[LDA] Ge₂InO₇Y (space group C2, no. 5) (remark: doubtful: it includes the strain energy of another functional's geometry): heat of formation = -2.41 eV atom⁻¹
[BEEF-vdW] At₆F₃LaSc₂ (space group Cm, no. 8): heat of formation = -2.15 eV atom⁻¹
[PBEsol] LiYTe2 (space group P3m1): heat of formation = -1.27 eV atom⁻¹
[HSE06] PtRh₃ (space group Cmmm, no. 65) (remark: doubtful: it includes the strain energy of another functional's geometry): heat of formation = 0.00 eV atom⁻¹
[vdW-DF3-opt1] CsMg4As3 (space group P4/mmm): heat of formation = -0.73 eV atom⁻¹
[r2SCAN] Al₃CdRu₂ (space group Cmmm, no. 65): heat of formation = -0.44 eV atom⁻¹
[LDA] Ga₃GeIr₄ (space group P4/mmm, no. 123): heat of formation = -0.32 eV atom⁻¹
[LDA] AlAuS₃Sr (space group Cmcm, no. 63) (remark: doubtful: it includes the strain energy of another functional's geometry): heat of formation = -1.13 eV atom⁻¹
[SevenNet-0 (machine-learned potential)] LiORb (space group F4̄3m, no. 216): heat of formation = -0.88 eV atom⁻¹
[r2SCAN] IrMgNbNi (space group F4̄3m, no. 216): heat of formation = -0.37 eV atom⁻¹
[BEEF-vdW] Ag₄C₂O₃S₃ (space group Pm, no. 6) (remark: doubtful: it relaxed to a cell whose proportions differ from the given one's by over 8%): heat of formation = -0.41 eV atom⁻¹
[HSE06] La₆NOSn₂ (space group Fm3̄m, no. 225): heat of formation = -1.35 eV atom⁻¹
[PBEsol] Cd₃SSe₃TeZn₂ (space group Cm, no. 8): heat of formation = -0.56 eV atom⁻¹
[PBEsol] C₄NbTi₂W (space group R3m, no. 160): heat of formation = -0.63 eV atom⁻¹
[LDA] BaPtTe (space group P6̄m2, no. 187): heat of formation = -1.11 eV atom⁻¹
[r2SCAN] CdMg₂Se₃ (space group Cc, no. 9): heat of formation = -1.23 eV atom⁻¹
[r²SCAN+D3(BJ)-ATM] HfSnO4 (space group I41/amd): heat of formation = -2.59 eV atom⁻¹
[RPA@r²SCAN] N₂OZr₂ (space group C2/m, no. 12): heat of formation = -2.16 eV atom⁻¹
[vdW-DF2] Cd2Zn5S5Te2 (space group R3m): heat of formation = -0.72 eV atom⁻¹
[r2SCAN] NaCsSeO4 (space group I-4): heat of formation = -1.50 eV atom⁻¹
[PBEsol] Al₂As₂In₃Sb₃ (space group R3m, no. 160): heat of formation = -0.13 eV atom⁻¹
[HSE06] Cl₆CuNa₂Sn (space group R3, no. 146): heat of formation = -1.24 eV atom⁻¹
[r2SCAN] LaAsO3 (space group R3m): heat of formation = -2.53 eV atom⁻¹
[PBEsol] AlNb (space group P2₁/m, no. 11): heat of formation = -0.29 eV atom⁻¹